Task: estimate the r2SCAN meta-GGA result for the (001) surface of tetragonal Fe5B2P (I4/mcm).
Answer: surface energy 1.78 J/m2